rev-vdW-DF2 on r2SCAN+rVV10 geometries gives one CH4 molecule in a-SiBCN (8 at.% H, Si28B24N54C8H10 supercell) (at the bottleneck of a single glass model, ring made of 8 Si, 3 B and 11 N, centered 1.61 Å from the nearest atom of the undeformed glass, closest gas–glass pair H–H at 1.89 Å) (remark: not checked against measurements; the glass is a bond-switching model; for the intact gas, which may also react with the glass; counted from a lower form of the glass) a bottleneck energy of the easiest diffusion path through the glass, relative to the most stable site of 2.40 eV.